Computed values

crystal & system & functional & remark & result \\
\hline
amorphous In-Ga-Zn-O (In:Ga:Zn = 5:1:3) & In atom (neighbours O at 2.04, 2.07, 2.08, 2.29 and 2.35 Å; nearest metal Zn at 3.09 Å; 2.56 Å from the defect) at an O vacancy (charge +2; the missing O was bonded to 2 In and 2 Zn; nearest metals In at 2.1 Å, Zn at 2.4 Å, In at 2.6 Å, Zn at 2.8 Å and Zn at 2.8 Å) & r2SCAN & such values missed their lab check, which had only other elements; a learned potential made the glass; includes a lasting rearrangement of the glass & quadrupole coupling C_Q of ¹¹⁵In 257 MHz; field-gradient asymmetry η 0.55 \\
a-InGaO (In:Ga = 1:1) & In atom (bonded to 7 O; 2.66 Å from the defect) at interstitial H (charge +1; as a hydroxyl; nearest metals Ga at 2.4 Å, Ga at 2.5 Å, In at 2.6 Å, In at 2.6 Å and In at 2.7 Å) & HSE06 on r2SCAN geometries & such values missed their lab check, which had only other elements; a learned potential made the glass; the sign means little, as η is near 1 & quadrupole coupling C_Q of ¹¹⁵In -103 MHz \\
amorphous In-Ga oxide (In:Ga = 1:2) & In atom (with a share of the trapped electrons; neighbours O at 2.11, 2.32, 2.35, 2.39 and 2.44 Å; nearest metal In at 2.86 Å; 2.84 Å from the defect) at interstitial H (charge -1; as a hydroxyl; nearest metals Ga at 2.5 Å, Ga at 2.5 Å, Ga at 2.5 Å, Ga at 2.6 Å and In at 2.8 Å) & LAK on r2SCAN geometries & such values missed their lab check, which had only other elements; a learned potential made the glass; metals trap two of the electrons, and in HSE06 such forms are almost never as stable as charge +1; includes a lasting rearrangement of the glass & quadrupole coupling C_Q of ¹¹⁵In -357 MHz; field-gradient asymmetry η 0.36 \\
amorphous In-Ga-Zn oxide (In:Ga:Zn = 3:2:1) & In atom (with a share of the trapped electrons; neighbours O at 2.08, 2.28, 2.34 and 2.40 Å; nearest metal Ga at 2.79 Å; 4.92 Å from the defect) at interstitial H (charge -1; as a hydroxyl; nearest metals Ga at 2.3 Å, Ga at 2.6 Å, Zn at 2.6 Å, Ga at 2.7 Å and In at 2.9 Å) & LAK on r2SCAN geometries & such values missed their lab check, which had only other elements; a learned potential made the glass; it may ionize in a larger cell; metals trap two of the electrons, and in HSE06 such forms are almost never as stable as charge +1 & quadrupole coupling C_Q of ¹¹⁵In -310 MHz; field-gradient asymmetry η 0.60 \\
amorphous In-Ga-Zn-O (In:Ga:Zn = 3:1:1) & In atom (bonded to 6 O at 2.10 to 2.28 Å), pristine, quenched model 5 & r2SCAN & such values missed their lab check, which had only other elements; a learned potential made the glass & quadrupole coupling C_Q of ¹¹⁵In 158 MHz; field-gradient asymmetry η 0.84 \\
amorphous In-Ga-Zn oxide (In:Ga:Zn = 1:4:1) & In atom (bonded to 5 O; to 6 O without the defect; 2.52 Å from the defect) at an O vacancy holding one H (charge +1; as H on metal; the missing O was bonded to 1 In and 2 Ga; nearest metals Ga at 2.1 Å, In at 2.5 Å, Ga at 2.6 Å, Ga at 3.2 Å and Ga at 3.4 Å) & LAK on r2SCAN geometries & such values missed their lab check, which had only other elements; a learned potential made the glass & quadrupole coupling C_Q of ¹¹⁵In 278 MHz \\
amorphous In-Ga-Zn oxide (In:Ga:Zn = 2:1:3) & In atom (bonded to 6 O at 2.08 to 2.41 Å), defect-free, quenched sample 5 & HSE06 on r2SCAN geometries & such values missed their lab check, which had only other elements; a learned potential made the glass & quadrupole coupling C_Q of ¹¹⁵In 189 MHz \\
amorphous In-Ga-Zn oxide (In:Ga:Zn = 5:1:6) & In atom (bonded to 6 O at 2.05 to 2.40 Å), defect-free, quenched sample 6 & HSE06 on r2SCAN geometries & such values missed their lab check, which had only other elements; a learned potential made the glass & quadrupole coupling C_Q of ¹¹⁵In -347 MHz \\
a-InZnO (In:Zn = 1:1) & In atom (with a share of the trapped electrons; neighbours O at 2.16, 2.26, 2.27, 2.29 and 2.29 Å; nearest metal Zn at 3.13 Å; 1.96 Å from the defect) at an O vacancy (charge 0; the missing O was bonded to 3 In; nearest metals In at 2.0 Å, In at 2.3 Å, In at 2.6 Å, Zn at 3.2 Å and Zn at 3.3 Å) & LAK on r2SCAN geometries & such values missed their lab check, which had only other elements; a learned potential made the glass; it may ionize in a larger cell & quadrupole coupling C_Q of ¹¹⁵In -99 MHz; field-gradient asymmetry η 0.21 \\
amorphous In-Ga-Zn-O (In:Ga:Zn = 1:3:2) & In atom (bonded to 6 O; 3.98 Å from the defect) at an O vacancy with one H 3.6 Å away (charge -1; as H on metal; the missing O was bonded to 1 Ga and 3 Zn; the metals nearest to the vacant site are Zn at 1.2 Å, Ga at 1.6 Å, Zn at 2.4 Å, Ga at 3.0 Å and Ga at 3.5 Å) & HSE06 on r2SCAN geometries & such values missed their lab check, which had only other elements; a learned potential made the glass; metals trap two of the electrons, and in HSE06 such forms are almost never as stable as charge +1 & quadrupole coupling C_Q of ¹¹⁵In -363 MHz \\
amorphous In-Zn oxide (In:Zn = 1:5) & In atom (bonded to 6 O; 3.86 Å from the defect) at two interstitial H from a split H2 (charge 0; as one H on metal and a hydroxyl; the metals nearest to either H are Zn at 1.7 Å, Zn at 1.7 Å, Zn at 2.3 Å, Zn at 2.4 Å and Zn at 2.6 Å) & LAK on r2SCAN geometries & such values missed their lab check, which had only other elements; a learned potential made the glass & quadrupole coupling C_Q of ¹¹⁵In 145 MHz \\
a-InZnO (In:Zn = 5:1) & In atom (bonded to 5 O at 2.06 to 2.21 Å) (the higher in coupling of 2 such), pristine, quenched model 6 & r2SCAN & such values missed their lab check, which had only other elements; a learned potential made the glass & quadrupole coupling C_Q of ¹¹⁵In 333 MHz; field-gradient asymmetry η 0.77 \\
amorphous In2O3 & In atom (bonded to 4 O at 2.02 to 2.13 Å), defect-free, quenched sample 6 & HSE06 on r2SCAN geometries & such values missed their lab check, which had only other elements; a learned potential made the glass & quadrupole coupling C_Q of ¹¹⁵In 183 MHz \\
InGaZnO$_{4}$ (amorphous, low density, 4.75 g/cm³) & In atom (bonded to 5 O; 3.60 Å from the defect) at an O vacancy with one H 4.1 Å away (charge +1; as H on metal; the missing O was bonded to 2 Ga and 1 Zn; the metals nearest to the vacant site are Zn at 2.0 Å, Ga at 2.5 Å, Ga at 3.3 Å, In at 3.6 Å and In at 3.7 Å) & HSE06 on r2SCAN geometries & such values missed their lab check, which had only other elements; a learned potential made the glass; includes a lasting rearrangement of the glass & quadrupole coupling C_Q of ¹¹⁵In 92 MHz \\
a-InZnO (In:Zn = 2:1) & In atom (bonded to 5 O at 2.07 to 2.39 Å), pristine, quenched model 5 & r2SCAN & such values missed their lab check, which had only other elements; a learned potential made the glass & quadrupole coupling C_Q of ¹¹⁵In 144 MHz; field-gradient asymmetry η 0.31 \\
amorphous In-Ga-Zn-O (In:Ga:Zn = 2:3:1) & In atom (bonded to 5 O at 2.03 to 2.24 Å), pristine, quenched model 4 & HSE06 on r2SCAN geometries & such values missed their lab check, which had only other elements; a learned potential made the glass; the sign means little, as η is near 1 & quadrupole coupling C_Q of ¹¹⁵In -326 MHz \\
a-InGaO (In:Ga = 2:1) & In atom (bonded to 6 O at 2.03 to 2.34 Å), pristine, quenched model 4 & HSE06 on r2SCAN geometries & such values missed their lab check, which had only other elements; a learned potential made the glass; the sign means little, as η is near 1 & quadrupole coupling C_Q of ¹¹⁵In 216 MHz \\
amorphous In-Ga-Zn-O (In:Ga:Zn = 4:1:1) & In atom (bonded to 5 O; to 6 O without the defect; 2.29 Å from the defect) at an O vacancy (charge +2; the missing O was bonded to 3 In and 2 Zn; nearest metals In at 2.3 Å, Zn at 2.5 Å, In at 2.5 Å, Zn at 2.5 Å and In at 2.6 Å) & r2SCAN & such values missed their lab check, which had only other elements; a learned potential made the glass; includes a lasting rearrangement of the glass & quadrupole coupling C_Q of ¹¹⁵In 187 MHz; field-gradient asymmetry η 0.08 \\
amorphous In-Ga-Zn oxide (In:Ga:Zn = 10:1:1) & In atom (bonded to 5 O; 3.48 Å from the defect) at an O vacancy holding one H (charge -1; as H on metal; the missing O was bonded to 4 In; nearest metals In at 1.7 Å, In at 1.9 Å, In at 2.6 Å, In at 2.6 Å and In at 4.0 Å) & HSE06 on r2SCAN geometries & such values missed their lab check, which had only other elements; a learned potential made the glass; it may ionize in a larger cell; metals trap two of the electrons, and in HSE06 such forms are almost never as stable as charge +1 & quadrupole coupling C_Q of ¹¹⁵In 148 MHz \\
amorphous In-Ga-Zn-O (In:Ga:Zn = 2:1:1) & In atom (bonded to 6 O; 3.70 Å from the defect) at interstitial H (charge -1; as H on metal; nearest metals In at 1.8 Å, In at 2.7 Å, Zn at 2.8 Å, Zn at 2.9 Å and Zn at 3.5 Å) & r2SCAN & such values missed their lab check, which had only other elements; a learned potential made the glass; usually not the lowest form at this charge & quadrupole coupling C_Q of ¹¹⁵In -48 MHz; field-gradient asymmetry η 0.67 \\
amorphous In-Zn oxide (In:Zn = 1:2) & In atom (bonded to 5 O; 3.67 Å from the defect) at interstitial H (charge +1; as a hydroxyl; nearest metals Zn at 2.2 Å, In at 2.5 Å, In at 2.7 Å, Zn at 2.8 Å and Zn at 2.9 Å) & LAK on r2SCAN geometries & such values missed their lab check, which had only other elements; a learned potential made the glass & quadrupole coupling C_Q of ¹¹⁵In -168 MHz \\
a-InGaO (In:Ga = 3:1) & In atom (bonded to 6 O at 2.10 to 2.32 Å), pristine, quenched model 6 & HSE06 on r2SCAN geometries & such values missed their lab check, which had only other elements; a learned potential made the glass & quadrupole coupling C_Q of ¹¹⁵In 240 MHz \\
a-InGaO (In:Ga = 1:5) & In atom (bonded to 6 O; 3.80 Å from the defect) at an O vacancy (charge 0; the missing O was bonded to 3 Ga; nearest metals Ga at 1.5 Å, Ga at 2.0 Å, Ga at 2.1 Å, In at 3.5 Å and Ga at 3.7 Å) & HSE06 on r2SCAN geometries & such values missed their lab check, which had only other elements; a learned potential made the glass & quadrupole coupling C_Q of ¹¹⁵In 265 MHz \\
amorphous In-Ga-Zn oxide (In:Ga:Zn = 1:1:2) & In atom (bonded to 4 O; to 5 O without the defect; 3.94 Å from the defect) at interstitial H (charge -1; as H on metal; nearest metals Ga at 1.6 Å, In at 2.2 Å, Zn at 2.6 Å, Zn at 2.7 Å and Ga at 3.6 Å) & HSE06 on r2SCAN geometries & such values missed their lab check, which had only other elements; a learned potential made the glass; usually not the lowest form at this charge; includes a lasting rearrangement of the glass & quadrupole coupling C_Q of ¹¹⁵In -305 MHz \\